The (110) surface plane of Pt5Ga3 [Cmmm] (terminated by Ga over 2 Pt) was studied in r2SCAN, where its work function equals 4.18 eV.